amorphous SiO2 surface with an OH density of 4.1 nm⁻², reaction O-H* + MoO2Cl2 → O-MoO2Cl* + HCl at a full inhibitor layer of butylphosphonic acid (bound by BuPO3H2 + OH* → PC4H10O3* + H2O; 3.4 per nm²), less one molecule per cell,, 10 Pa gas pressure, 1.45 nm² cell / transition-state theory on r²SCAN+rVV10 (remark: not checked against measurements; an unconfirmed saddle; one patch of a glass that a learned potential made; the slab has a lower form; with estimated vibrations) / log10 of the prefactor of the reaction from the adsorbed state in s⁻¹ at 400 °C: 13.2 / common logarithm of the forward reaction rate coefficient (per second, from the adsorbed state) at 400 °C: 5.3
gas-phase reaction Mo(MeCp)(CO)(NO) + HOSiH2OSiH2OH → MoH(OSiH2OSiH2OH)(MeCp)(CO)(NO), second reactant: a molecular model of a pair of neighbouring silanols; surface modeled: silica / ωB97X-D3(BJ) / H···O separation in the product after cleavage of this bond: 3.48 Å / product Mayer bond order for the broken hydrogen–oxygen bond: 0.00 / r(Mo–H) for the bond formed in the product: 1.69 Å / Mayer's bond order for the new molybdenum-hydrogen bond in the reaction product: 0.78 / r(Mo–O) for the bond formed in the product: 2.03 Å / Mayer's bond order for the new molybdenum-oxygen bond in the reaction product: 0.72
perovskite SrTiO3 with 1 Ba for Sr in 4 formula units, (001) film at -1% biaxial strain, space group P4mm / PBEsol (remark: not checked against measurements; for one orientation of the dopants; its symmetry isn't settled) / strain energy E_strain relative to the zero-stress cell: 8.2 meV per formula unit / ⟨σ∥⟩ (tension positive): -2.6 GPa
clean (111) facet of Cu, RuO4 adsorbed on a full inhibitor layer of butanoic acid (bound by nPrCOOH → C4H7O2* + ½ H2; 6.1 per nm²), A = 1.48 nm² per cell / optB88-vdW//r²SCAN+rVV10 (remark: not checked against measurements; it binds more strongly between the inhibitors; the adsorbed precursor is ionized, so this holds only at about one per cell) / molecular adsorption energy (negative if bound): -0.71 eV